Calculated properties

monoclinic ordered Zr0.5Hf0.5Si(010) slab (P21/m), 3.8 Å film by PET-OMAD-S (machine-learned potential) -> surface energy 2.05 J/m2
rhombohedral bismuth niobium carbide (BiNbC2) (R3m), freestanding sheet, 1 layer by PBE+D3(BJ) -> computed band gap E_g 0.88 eV